Simulation summary

Q: What does ωB97X-D3(BJ) give for gaseous SiCl3(NHtBu) (name: (tert-butylamino)trichlorosilane)?
A: The net atomic charge of silicon in the Hirshfeld scheme is 0.38 e, the Hirshfeld (stockholder) charge of each Cl atom is -0.12 e and the Hirshfeld charge on the tert-butylamido ligand is -0.04 e.

Q: What does ωB97X-D3(BJ) give for gaseous Si(OH)3(OEt) (name: ethoxytrihydroxysilane)?
A: The net atomic charge of silicon in the Hirshfeld scheme is 0.56 e, the Hirshfeld charge per hydroxo ligand is -0.15 e and the Hirshfeld charge on the ethoxy ligand is -0.13 e.

Q: What does ωB97X-D3(BJ) give for gaseous SiH(NH2)3⁺ (doublet, cation of: triaminosilane)?
A: The net atomic charge of silicon in the Hirshfeld scheme is 0.56 e, the Hirshfeld atomic charge of the terminal H on the Si centre is -0.03 e, the lowest net charge (Hirshfeld) on an individual amido ligand is 0.03 e, the maximum Hirshfeld group charge q(NH2) of an individual amido ligand is 0.21 e, the Hirshfeld spin on Si is 0.02 and the Hirshfeld spin population on the terminal H atom bonded to the central Si is 0.00.

Q: What does ωB97X-D3(BJ) give for gaseous SiH2(OEt)⁺ (singlet, cation of: ethoxodihydridosilicon)?
A: The net atomic charge of silicon in the Hirshfeld scheme is 0.82 e, the Hirshfeld charge per terminal H on the central Si atom is 0.02 e and the Hirshfeld charge on the ethoxy ligand is 0.14 e.